DFT results

crystal	space group	system	functional	remark	result
MnFe	P-3m1	(10-10) surface, 8.5 Å film	PBEsol	doubtful	density of states within about 0.2 eV of the Fermi energy 1.317 states/eV per atom; DOS spin polarization near EF 4.86 %; largest local spin magnetic moment μ_spin 1.954 μ_B
(110) Ni2LiSi surface	Fm-3m, No. 225	7.7 Å slab	r²SCAN	-	density of states within about 0.2 eV of the Fermi energy 0.420 states/eV per atom
(10-10) Cu6Ba2P3 surface	P-62m, No. 189	20.0 Å slab	r²SCAN+SOC	doubtful: the cells may differ in a second way, such as a distortion that only some of them made, so their differences needn't come from the stated change	density of states within about 0.2 eV of the Fermi energy 0.199 states/eV per atom
Cr3Co	Cmcm	(001) surface, 8.0 Å film	PBEsol	doubtful	density of states within about 0.2 eV of the Fermi energy 1.259 states/eV per atom; DOS spin polarization near EF 30.80 %; largest local spin magnetic moment μ_spin 1.321 μ_B
PtNb4	C2/m, No. 12	-	PBEsol	-	density of states within about 0.2 eV of the Fermi energy 0.805 states/eV per atom
AlCu8	-	(100) film, approximately 8 Å thick, {110} in cubic notation, with nickel replacing the outermost copper	HSEsol	doubtful	density of states within about 0.2 eV of the Fermi energy 0.336 states/eV per atom
(100) LaBa4O5 surface	I4, No. 79	12.8 Å slab	WC	-	density of states within about 0.2 eV of the Fermi energy 0.315 states/eV per atom
AuCa6Sb2	P-62m, No. 189	-	r²SCAN+SOC	doubtful: the k-mesh, or the interpolation on it, may be too coarse	density of states within about 0.2 eV of the Fermi energy 0.243 states/eV per atom
Co3NiCu3	Imm2	(010) surface, 3.5 Å film	r²SCAN	-	density of states within about 0.2 eV of the Fermi energy 0.593 states/eV per atom; DOS spin polarization near EF -47.19 %; largest local spin magnetic moment μ_spin 2.062 μ_B
Mg8PdAu2	Immm	(001) surface, 18.7 Å film	LDA	-	density of states within about 0.2 eV of the Fermi energy 0.397 states/eV per atom
(001) AgRu5Y6 surface	Immm, No. 71	21.5 Å slab	TASK	-	density of states within about 0.2 eV of the Fermi energy 0.580 states/eV per atom
(100) IrHfCa surface	P4/nmm, No. 129	9.0 Å slab	PBEsol	-	density of states within about 0.2 eV of the Fermi energy 0.925 states/eV per atom
AlMo	-	(100) film, thickness ~8 Å, Ti replacing the outermost Al atoms	v2-sregTM	-	density of states within about 0.2 eV of the Fermi energy 0.810 states/eV per atom
(100) Al2Pd5La surface	I4/mmm, No. 139	8.3 Å slab	r²SCAN	-	density of states within about 0.2 eV of the Fermi energy 0.446 states/eV per atom
(001) Cu2Au3 surface	C2/m, No. 12	8.9 Å slab	optB88-vdW	doubtful: the k-mesh, or the interpolation on it, may be too coarse	density of states within about 0.2 eV of the Fermi energy 0.271 states/eV per atom
Sc3Ir2Co	Cmmm	(010) surface, 13.4 Å film	HSE06	-	density of states within about 0.2 eV of the Fermi energy 0.339 states/eV per atom; DOS spin polarization near EF 14.09 %; largest local spin magnetic moment μ_spin 1.828 μ_B